First-principles data

* Ti4TaW13 [Cm], far pair: r2SCAN shortest Ta–Ta distance 4.434 Å
* TaMo7Ga4C4 [Aem2], widely separated impurity pair: r2SCAN shortest Ta–Ta distance 5.167 Å
* TaPd11Sn4 [Ama2], far pair: r2SCAN shortest Ta–Ta distance 5.005 Å
* Ga8TaTe7 [C2/m], two solute atoms near each other: r²SCAN+D3(BJ) shortest Ta–Ta distance 2.658 Å
* ordered Ta0.25Nb1.75C [P-1], widely separated impurity pair: r2SCAN shortest Ta–Ta distance 5.278 Å
* Sc7TaAg4Zn4 [C2/m], widely separated impurity pair: r2SCAN shortest Ta–Ta distance 4.462 Å
* TaMo11Ir4 [Immm], two solute atoms near each other: r2SCAN shortest Ta–Ta distance 2.580 Å